r²SCAN+rVV10 predicts that an isolated slab with 6 metal-atom layers built from bulk ferroelectric Pca21 HfO2 in the (001) orientation (polar axis c, 1×2 cell, with 2 × (OH⁻ added on the positive face and H⁺ added on the negative face), doped with 1 Y for Hf and 1 interstitial H per 52 Å² cell, dopants in the middle layers) (remark: not checked against measurements; includes a lasting rearrangement of the host; sensitive to the arrangement of H; its sign can depend on which middle layer the dopants took) has an E_vac offset change vs. undoped film (P+ face minus P− face) of -0.22 eV.